First-principles data

We ran HSE06 hybrid DFT on BaSr3Sn2Te6 in P1 and found that its formation energy per atom is -1.37 eV per atom.
When the titanium copper boride TiCuB in Cmcm is calculated with MS1 (remark: doubtful: it includes the strain energy of another functional's geometry), the formation energy per atom is -0.60 eV per atom.
When Ag$_{4}$CdHgSi$_{2}$Se$_{2}$Te$_{6}$ in Cm is calculated with DFT-LDA (remark: doubtful: it includes the strain energy of another functional's geometry), the formation energy per atom is -0.03 eV per atom.
When the yttrium niobium silicide YNbSi in I4/mmm is calculated with optPBE-vdW (remark: doubtful: it includes the strain energy of another functional's geometry), the formation energy per atom is -0.61 eV per atom.
When the Y-Rh-Ni compound Y$_{3}$RhNi in P2$_{1}$/m is calculated with PET-OMat-S (machine-learned potential), the formation energy per atom is -0.53 eV per atom.
We ran PET-OMAD-S (machine-learned potential) on the Mg-Ir-Li-Zn compound Mg$_{2}$Ir$_{2}$Li$_{3}$Zn in C222 and found that its formation energy per atom is -0.15 eV per atom.
When the tantalum ruthenium silicide TaRu$_{5}$Si$_{4}$ in P4/mmm is calculated with vdW-DF-C09 (remark: doubtful: it includes the strain energy of another functional's geometry), the formation energy per atom is -0.60 eV per atom.
When the Ir-Zn compound Ir$_{4}$Zn$_{5}$ in I4/mmm is calculated with r2SCAN+SOC (remark: doubtful: it includes the strain energy of another functional's geometry), the formation energy per atom is -0.15 eV per atom.
We ran rev-vdW-DF2 on MoCo8 in I4/mmm (remark: doubtful: it includes the strain energy of another functional's geometry) and found that its formation energy per atom is 0.04 eV per atom.
We ran PET-OMat-S (machine-learned potential) on the Fe-Co-Pt compound FeCo$_{2}$Pt in P4/mmm and found that its formation energy per atom is -0.10 eV per atom.
When the Zr-Ni-Cu compound Zr$_{2}$NiCu in P2$_{1}$/m is calculated with GGA-PBEsol, the formation energy per atom is -0.31 eV per atom.
We ran r2SCAN meta-GGA on the Y-Hf-Cu compound YHfCu$_{4}$ in P4/mmm and found that its formation energy per atom is -0.13 eV per atom.